GaSb [F-43m], in compression along [100], other stresses relaxed; PBEsol (remark: not checked against measurements); theoretical compressive strength at the first true-stress peak: 4.79 GPa; compressive ε$_{eng}$ at σ$_{peak}$: 14 %
wurtzite AlN [P63mc], Mg on Al's site next to Si on Al's site, charge +1, spin 1/2, about C1 symmetry, nucleus: N with 3 Al at 1.90 to 1.91 Å and 1 Mg at 2.24 Å, with the most spin; PBEsol on HSE06 geometries; ¹⁴N isotropic hyperfine coupling constant: 8.57 MHz; ¹⁴N anisotropic hyperfine constant b (A∥ = a + 2b): 18.3 MHz; quadrupolar coupling constant C$_{Q}$ for nitrogen-14: 2.85 MHz; Voronoi spin population of the atom: 0.393 electrons